We ran DFT-r2SCAN on Cs2KIn3F12 (R-3m) and found that its average QTAIM atomic volume of Cs is 40.2 Å3, its average QTAIM atomic volume of K is 20.1 Å3, its average QTAIM atomic volume of In is 11.2 Å3 and its average QTAIM atomic volume of F is 17.5 Å3.

We ran DFT-r2SCAN on Rh2PdInB (P4/mmm) and found that its average QTAIM atomic volume of Rh is 16.4 Å3, its average QTAIM atomic volume of Pd is 15.9 Å3, its average QTAIM atomic volume of In is 15.7 Å3 and its average QTAIM atomic volume of B is 6.1 Å3.

When tetragonal Cu₅LaSc₄ (P4/mmm, tetragonal) is calculated with DFT-r2SCAN, the average QTAIM atomic volume of La is 23.3 Å3, the average QTAIM atomic volume of Sc is 11.7 Å3 and the average QTAIM atomic volume of Cu is 22.3 Å3.

When trigonal CsF₆KRe (P3̄1c, trigonal) is calculated with DFT-r2SCAN, the average QTAIM atomic volume of Cs is 38.0 Å3, the average QTAIM atomic volume of K is 20.1 Å3, the average QTAIM atomic volume of Re is 11.8 Å3 and the average QTAIM atomic volume of F is 17.2 Å3.

We ran r2SCAN+rVV10 on cubic Cl₆Cs₂HgSr (Fm3̄m, cubic) and found that its average QTAIM atomic volume of Cs is 40.8 Å3, its average QTAIM atomic volume of Sr is 17.7 Å3, its average QTAIM atomic volume of Hg is 18.8 Å3 and its average QTAIM atomic volume of Cl is 34.1 Å3.

We ran DFT-r2SCAN on monoclinic Ag₃Al₂Ga₈ (C2/m, monoclinic) and found that its average QTAIM atomic volume of Ag is 18.7 Å3, its average QTAIM atomic volume of Ga is 19.4 Å3 and its average QTAIM atomic volume of Al is 12.8 Å3.

We ran DFT-r2SCAN on trigonal Ba₃InO₉Te₂ (P3̄m1, trigonal) and found that its average QTAIM atomic volume of Ba is 23.0 Å3, its average QTAIM atomic volume of In is 11.5 Å3, its average QTAIM atomic volume of Te is 11.8 Å3 and its average QTAIM atomic volume of O is 13.8 Å3.

When monoclinic Ag₂AlZn₆ (C2/c, monoclinic) is calculated with DFT-r2SCAN, the average QTAIM atomic volume of Ag is 19.6 Å3, the average QTAIM atomic volume of Zn is 15.2 Å3 and the average QTAIM atomic volume of Al is 10.7 Å3.

When CaCo5Zn7 (Imm2) is calculated with DFT-r2SCAN, the average QTAIM atomic volume of Ca is 12.5 Å3, the average QTAIM atomic volume of Co is 13.5 Å3 and the average QTAIM atomic volume of Zn is 14.3 Å3.

We ran DFT-r2SCAN on hexagonal CuGaY (P6₃/mmc, hexagonal) and found that its average QTAIM atomic volume of Y is 15.7 Å3, its average QTAIM atomic volume of Cu is 19.5 Å3 and its average QTAIM atomic volume of Ga is 22.2 Å3.

We ran r2SCAN+rVV10 on monoclinic C₁₃H₁₃ClN₂O₃ (P2₁, monoclinic) and found that its average QTAIM atomic volume of C is 9.6 Å3, its average QTAIM atomic volume of H is 5.4 Å3, its average QTAIM atomic volume of O is 17.0 Å3, its average QTAIM atomic volume of N is 15.8 Å3 and its average QTAIM atomic volume of Cl is 30.3 Å3.

We ran DFT-r2SCAN on trigonal AlInPt₄Sc₂ (P3̄m1, trigonal) and found that its average QTAIM atomic volume of Sc is 10.7 Å3, its average QTAIM atomic volume of Pt is 24.5 Å3, its average QTAIM atomic volume of In is 16.3 Å3 and its average QTAIM atomic volume of Al is 7.4 Å3.

We ran r2SCAN+rVV10 on triclinic C₁₅H₁₂Au₂Cl₆N₄ (P1̄, triclinic) and found that its average QTAIM atomic volume of Au is 20.0 Å3, its average QTAIM atomic volume of C is 10.4 Å3, its average QTAIM atomic volume of N is 10.3 Å3, its average QTAIM atomic volume of H is 5.8 Å3 and its average QTAIM atomic volume of Cl is 30.2 Å3.

When triclinic Li₂O₇W₂ (P1̄, triclinic) is calculated with DFT-r2SCAN, the average QTAIM atomic volume of Li is 3.3 Å3, the average QTAIM atomic volume of W is 9.2 Å3 and the average QTAIM atomic volume of O is 15.3 Å3.

When PaP2S6 (P42/m) is calculated with r2SCAN+rVV10, the average QTAIM atomic volume of Pa is 19.6 Å3, the average QTAIM atomic volume of P is 10.7 Å3 and the average QTAIM atomic volume of S is 30.4 Å3.

We ran DFT-r2SCAN on Sr2NiIrIn4 (Amm2) and found that its average QTAIM atomic volume of Sr is 19.7 Å3, its average QTAIM atomic volume of Ni is 19.4 Å3, its average QTAIM atomic volume of Ir is 27.7 Å3 and its average QTAIM atomic volume of In is 26.1 Å3.

We ran DFT-r2SCAN on cubic Mn₂NbTa (Fm3̄m, cubic) and found that its average QTAIM atomic volume of Ta is 14.9 Å3, its average QTAIM atomic volume of Nb is 13.8 Å3 and its average QTAIM atomic volume of Mn is 13.9 Å3.

We ran DFT-r2SCAN on hexagonal CePdSn (P6̄2m, hexagonal) and found that its average QTAIM atomic volume of Ce is 21.5 Å3, its average QTAIM atomic volume of Pd is 23.4 Å3 and its average QTAIM atomic volume of Sn is 25.2 Å3.

When Sr2NiWO6 (C2/m) is calculated with r2SCAN+U, the average QTAIM atomic volume of Sr is 15.7 Å3, the average QTAIM atomic volume of Ni is 8.5 Å3, the average QTAIM atomic volume of W is 8.3 Å3 and the average QTAIM atomic volume of O is 12.5 Å3.

When rhombohedral Ba₂BiO₆Yb (R3̄, rhombohedral) is calculated with DFT-r2SCAN, the average QTAIM atomic volume of Ba is 23.2 Å3, the average QTAIM atomic volume of Yb is 11.7 Å3, the average QTAIM atomic volume of Bi is 12.1 Å3 and the average QTAIM atomic volume of O is 14.3 Å3.

When monoclinic C₄H₁₆As₂N₂O₈ (P2₁/c, monoclinic) is calculated with r2SCAN+rVV10, the average QTAIM atomic volume of C is 7.8 Å3, the average QTAIM atomic volume of H is 3.6 Å3, the average QTAIM atomic volume of As is 8.0 Å3, the average QTAIM atomic volume of O is 17.5 Å3 and the average QTAIM atomic volume of N is 10.7 Å3.

When rhombohedral Hf₃Rh₄Zr (R3̄m, rhombohedral) is calculated with DFT-r2SCAN, the average QTAIM atomic volume of Hf is 13.2 Å3, the average QTAIM atomic volume of Zr is 14.3 Å3 and the average QTAIM atomic volume of Rh is 21.4 Å3.

When monoclinic C₂H₅AgN₂O₅ (P2₁, monoclinic) is calculated with r2SCAN+rVV10, the average QTAIM atomic volume of Ag is 18.9 Å3, the average QTAIM atomic volume of C is 5.9 Å3, the average QTAIM atomic volume of O is 14.1 Å3, the average QTAIM atomic volume of N is 8.8 Å3 and the average QTAIM atomic volume of H is 3.4 Å3.

When tetragonal CoGeTi₄ (P4/mcc, tetragonal) is calculated with DFT-r2SCAN, the average QTAIM atomic volume of Ti is 13.3 Å3, the average QTAIM atomic volume of Co is 19.1 Å3 and the average QTAIM atomic volume of Ge is 21.5 Å3.

We ran DFT-r2SCAN on PtAgZn2 (Fm-3m) and found that its average QTAIM atomic volume of Pt is 20.6 Å3, its average QTAIM atomic volume of Ag is 15.9 Å3 and its average QTAIM atomic volume of Zn is 11.3 Å3.

When NiFe2Cl8 (C2/m) is calculated with r2SCAN+U+rVV10, the average QTAIM atomic volume of Ni is 10.2 Å3, the average QTAIM atomic volume of Fe is 11.1 Å3 and the average QTAIM atomic volume of Cl is 29.8 Å3.

When monoclinic Cu₂NSr₆ (P2₁/c, monoclinic) is calculated with DFT-r2SCAN, the average QTAIM atomic volume of Sr is 27.6 Å3, the average QTAIM atomic volume of Cu is 57.8 Å3 and the average QTAIM atomic volume of N is 22.3 Å3.

We ran r2SCAN+rVV10 on trigonal Br₆LiRb₂Rh (P3̄m1, trigonal) and found that its average QTAIM atomic volume of Rb is 29.0 Å3, its average QTAIM atomic volume of Li is 3.6 Å3, its average QTAIM atomic volume of Rh is 14.5 Å3 and its average QTAIM atomic volume of Br is 35.3 Å3.

We ran DFT-r2SCAN on orthorhombic CKNS (Pbcm, orthorhombic) and found that its average QTAIM atomic volume of K is 21.0 Å3, its average QTAIM atomic volume of C is 11.1 Å3, its average QTAIM atomic volume of N is 21.4 Å3 and its average QTAIM atomic volume of S is 30.3 Å3.

We ran DFT-r2SCAN on tetragonal CaMg₂Y (P4/mmm, tetragonal) and found that its average QTAIM atomic volume of Ca is 17.3 Å3, its average QTAIM atomic volume of Y is 25.9 Å3 and its average QTAIM atomic volume of Mg is 36.9 Å3.

When rhombohedral FeNiSb₂Ti₂ (R3m, rhombohedral) is calculated with DFT-r2SCAN, the average QTAIM atomic volume of Ti is 11.0 Å3, the average QTAIM atomic volume of Fe is 15.2 Å3, the average QTAIM atomic volume of Ni is 15.8 Å3 and the average QTAIM atomic volume of Sb is 24.5 Å3.

When tetragonal Fe₂GePt (P4/mmm, tetragonal) is calculated with DFT-r2SCAN, the average QTAIM atomic volume of Fe is 10.9 Å3, the average QTAIM atomic volume of Pt is 18.8 Å3 and the average QTAIM atomic volume of Ge is 13.8 Å3.